Calculations on N2H4 adsorbed on Ru(10-15) precovered with 1.2 chd per nm² (1.69 nm² cell, chd: 1,3-cyclohexadiene) with rev-vdW-DF2 (remark: this method missed its lab check on clean surfaces; the clean surface's cell may differ in width) yield a change in E$_{ads}$ with respect to the pristine surface (positive = less strongly bound) of 0.43 eV.